First-principles data

1. surface step CHCHCHCHCCHCH* + O* → CHCHCCHCHCHC* + OH* on the (100) face of rhodium: optB88-vdW//rev-vdW-DF2 (remark: not checked against measurements) energy of reaction with all species adsorbed separately -0.13 eV
2. Nb-Al compound Nb3Al (Pm-3n), randomly distributed Al vacancies, 25% of Al sites, equivalent to 6.2 per 100 total lattice sites: r2SCAN on PBEsol geometries (remark: the lattice partly rebuilt itself on relaxing; not fully relaxed) Fermi-level DOS per atom 1.0 states/(eV atom)